crystal	space group	case	method	formation enthalpy [eV/atom]
Sr3Nb2CS4	C2/c, No. 15	-	DFT (r2SCAN)	-1.78
tin iridium oxide Sn2IrO6	P4_2/mnm, No. 136	-	r2SCAN+rVV10	-1.57
palladium tin ruthenium telluride Pd2SnRuTe6	Pm, No. 6	no spin	r2SCAN+rVV10	-0.35
chromium molybdenum fluoride CrMoF7	P2_1, No. 4	-	r2SCAN+U+rVV10	-2.84
manganese vanadium oxide Mn4VO10	P4_2/mnm, No. 136	-	r2SCAN+U	-1.97
CsMg(BF4)3	R3c, No. 161	-	DFT (r2SCAN)	-3.28
KBa2BiFe4O10	P63mc	-	DFT (r2SCAN)	-1.98
Au2O3Se3S	P1	-	r2SCAN+rVV10	-0.53
cobalt aluminum silicide CoAl2Si	P2_1/m, No. 11	-	DFT (r2SCAN)	-0.33
MgB2C2	Pnnm, No. 58	-	DFT (r2SCAN)	0.41
magnesium gallium tin oxide MgGa2SnO6	P-1, No. 2	-	DFT (r2SCAN)	-2.21
VFe intermetallic	Fd-3m, No. 227	-	OFR2	-0.13
Hf3NbFe2	Fd-3m	-	DFT (r2SCAN)	-0.07
NaTaWN4	P-1	-	DFT (r2SCAN)	-0.81
Y5AsP3	Cm, No. 8	-	hybrid DFT (HSE06)	-1.62
SrLaTiMoO6	Pmmm	-	DFT (r2SCAN)	-3.11
silver ruthenium tantalum oxide AgRuTaO5	P2_1/c, No. 14	-	DFT (r2SCAN)	-1.79
ordered KPt2Ga0.5Al0.5	I-4, No. 82	-	DFT (r2SCAN)	-0.09
Fe2ZnAl3 intermetallic	I4_122, No. 98	-	DFT (r2SCAN)	-0.13
LiBa6Ru2Nb8O30	Amm2	-	DFT (r2SCAN)	-2.86
bismuth zinc zirconium oxide Bi2ZnZrO6	P2_1, No. 4	-	r2SCAN+rVV10	-2.07
SnSiF	P-1, No. 2	-	r2SCAN+rVV10	-1.32
ilmenite-type CaSnO3	-	-	DFT (r2SCAN)	-2.49
NdHfAl2	Pbcm	-	DFT (r2SCAN)	-0.41
Ba4Sm4Zn4Mn2Fe2O21	P-4m2, No. 115	-	r2SCANh	-2.63
Zn2In2Se5	Pm	-	r2SCAN+rVV10	-0.75
lanthanum tantalum niobium nitride LaTa2NbN6	P2_1/c, No. 14	-	hybrid DFT (HSE06)	-1.22
CaPd5 intermetallic	P6/mmm, No. 191	-	DFT (r2SCAN)	-0.37
nickel indium oxide NiIn3O6	P-1, No. 2	-	r2SCAN+U	-1.64
TaSiO4	C2	-	DFT (r2SCAN)	-2.87
lithium zinc antimonide LiZn3Sb5	P-43m, No. 215	-	r2SCAN+D4	-0.05
CrCo6Ga intermetallic	Fm-3m, No. 225	-	DFT (r2SCAN)	0.09